First-principles data

formula	case	functional	remark	result
clean (110) surface of RuAl	Si atom (in H4NSi3; bonded to H and N, and to 2 Ru and 2 Al of the surface) of reacted trisilylamine (split into H4NSi3 (on Al and Ru) and 5 × H (on Ru)), θ = 1.00 nm⁻²	r2SCAN ΔSCF on r2SCAN+rVV10 geometries	its lab check passed, but had no case like this; other products may be lower	binding energy of the Si 2p3/2 photoemission line (zero at the Fermi level, calibrated using one measured line) 99.44 eV
H_i defect in amorphous In-Ga oxide, cation ratio In:Ga = 2:1	defect charge -1, three In–H bonds of 1.96, 1.98 and 2.31 Å, nearest O at 2.47 Å from H	r²SCAN	a learned potential made the glass; this method's wavenumbers just missed their lab check	maximum harmonic vibrational wavenumber of H 1228 cm-1; H Bader charge -0.49 e